Computed values

compound & symmetry & functional & remark & heat of formation [eV atom⁻¹] & experiment \\
\hline
orthorhombic AgCoRu & Pmm2 & DFT (PBEsol) & - & 0.43 & - \\
Li4FeP2 & Immm & DFT (LDA) & - & -0.22 & - \\
monoclinic BrCl$_{3}$O$_{2}$Re$_{2}$ & C2 & r2SCAN+rVV10 & - & -1.05 & - \\
La2Ni2Au3 & C2/m & DFT (PBEsol) & - & -0.55 & - \\
tetragonal Ba$_{2}$OsP$_{2}$ & I4/mmm & DFT (LDA) & doubtful: it includes the strain energy of another functional's geometry & -0.34 & - \\
tetragonal Al$_{2}$MgY$_{3}$ & P4/mmm & r2SCAN+rVV10 & doubtful: it includes the strain energy of another functional's geometry & -0.37 & - \\
tetragonal calcium metaborate & I4/m & RPA@r2SCAN & - & -2.80 & CaB2O4 (orthorhombic, Pbcn): formation enthalpy -2031 kJ/mol, or -3.007 eV/atom \\
trigonal CuRu$_{2}$Ti$_{3}$ & P-3m1 & DFT (PBEsol) & - & -0.50 & - \\
trigonal NbS$_{3}$Se$_{5}$W$_{3}$ & P3m1 & r2SCAN+rVV10 & doubtful: it includes the strain energy of another functional's geometry & -0.80 & - \\
tetragonal Cu$_{3}$FeNi$_{3}$ & I4mm & DFT (PBEsol) & - & 0.04 & - \\
tetragonal LuMn$_{2}$Sn$_{2}$ & I4/mmm & DFT (PBEsol) & not the ground state & -0.03 & - \\
orthorhombic CS$_{2}$Sc$_{4}$Se & Cccm & DFT (r2SCAN) & - & -1.73 & - \\
trigonal ordered Cd$_{0.125}$Zn$_{0.875}$Se & P3m1 & MACE-MPA-0 (machine-learned potential) & - & -0.70 & - \\
tetragonal ordered Sc$_{0.8}$In$_{0.2}$N & I4/m & DFT (r2SCAN) & - & -1.74 & - \\
tetragonal CaO$_{6}$SrZr$_{2}$ & P4/mmm & MACE-MPA-0 (machine-learned potential) & - & -3.29 & - \\
orthorhombic Hf$_{2}$PPd & Cmcm & DFT (r2SCAN) & - & -0.92 & - \\
trigonal CoNiSb$_{4}$V$_{2}$ & P312 & DFT (PBEsol) & doubtful: it relaxed to a cell whose proportions differ from the given one's by over 8% & -0.09 & - \\
tetragonal CoGa$_{10}$La$_{2}$ & I4/mmm & DFT (r2SCAN) & - & -0.50 & - \\
monoclinic ordered Sn$_{2.5}$Si$_{0.5}$Pb$_{2}$ & Cm & DFT (r2SCAN) & - & 0.16 & - \\
Ti8LiPdZn2 & I4/mmm & DFT (PBEsol) & - & -0.17 & - \\
AgCu4NiIn2 & Pm & DFT (LDA) & doubtful: it includes the strain energy of another functional's geometry & 0.00 & - \\
orthorhombic STe$_{2}$ & Fmm2 & MACE-MPA-0 (machine-learned potential) & doubtful: it includes the strain energy of another functional's geometry & 0.13 & - \\
Cs3Au2I & P4/mmm & hybrid DFT (HSE06) & - & -0.75 & - \\
tetragonal ordered MnAl$_{0.5}$Ga$_{0.5}$ & P4/mmm & DFT (PBEsol) & - & -0.20 & - \\